We ran ωB97M-V/SMD//B3LYP-D4 with no outer waters on the water-solvated [Cd(H<sub>2</sub>PO<sub>4</sub>)<sub>2</sub>(H<sub>2</sub>O)<sub>4</sub>] complex (octahedral, singlet, ligand bound by 2 phosphoryl O, protonated at phosphoryl O ×4; ligand, in any protonation state: phosphate) and found that its smallest Wiberg bond order of the Cd–O–P bonds to the ligand is 0.10, its highest Wiberg bond order from Cd to the ligand's phosphoryl O is 0.12, its min. Cd–O(aqua) Wiberg bond order (WBO) is 0.10 and its largest Cd–O(water) Wiberg bond index is 0.12.